DFT results

| crystal | system | method | remark | result |
|---|---|---|---|---|
| bare, unpassivated (001) surface of the C54 polymorph of TiSi₂ | N atom (bonded to 2 C and Hf, and to Ti of the surface; one of 2 alike) of intact adsorbed Hf(NEtMe)4, adsorbed at a surface density of 0.64 × 10¹⁴ per cm² | r2SCAN on r2SCAN+rVV10 geometries | the thin slab distorts; the surface is metastable, as it has a lower form | net Bader charge of the nitrogen atom in the ground state -1.30 e; atoms-in-molecules (AIM) charge on N with the core vacancy present and its charge counted -1.21 e; change in adsorbate Bader electron population from the ground state to the core-hole state (overestimates electron transfer) 0.53; highest minus lowest initial-state N 1s core-level shift (CLS) among like atoms 0.10 eV |
| Ge(100)-(2×1) with one OH and one H coadsorbed on each dimer in a non-alternating arrangement along the row | N atom (in N2, which has no bond to the surface; bonded to N; accepting an H bond from O; one of 2 alike) of reacted N2O (split into N2 (with no bond to the surface) and O (on Ge)), adsorbed at a surface density of 0.78 × 10¹⁴ per cm² | r2SCAN on r2SCAN+rVV10 geometries | other products may be lower; less sure, as electrons probably drifted into a level that the hole pulls down; a charge-transfer final state, so the main line may lie higher | atoms-in-molecules (AIM) charge on N with the core vacancy present and its charge counted -0.64 e; change in adsorbate Bader electron population from the ground state to the core-hole state (overestimates electron transfer) 0.63 |
| TiN(001)/m-HfO₂(010)/TiN(001) stack | N atom (bonded to 4 Ti at 2.05 to 2.10 Å and 1 La at 2.52 Å; bonded to the added La; in the electrode's outer plane) at La on Ti's site (1.0 Å outside the electrode's outer plane) in a stack | r2SCAN meta-GGA | one small model of the interface; the stack has a lower, rebuilt form; includes a wider rearrangement of the stack | ground-state net Bader charge on the nitrogen atom -1.69 e |
| hydroxylated α-Al2O3(0001), with 15.3 bridging OH per nm² | N atom (in C9H24N3Zr; bonded to 2 C and Zr; accepting an H bond from O; one of 3 alike) of the adsorbed product of the step O-H* + Zr(NEtMe)4 → O-Zr(NEtMe)3* + HNEtMe, coverage 0.73 per nm² | r2SCAN on r2SCAN+rVV10 geometries | the product may have lower forms | net Bader charge of the nitrogen atom in the ground state -1.30 e; atoms-in-molecules (AIM) charge on N with the core vacancy present and its charge counted -1.21 e; change in adsorbate Bader electron population from the ground state to the core-hole state (overestimates electron transfer) 0.15 |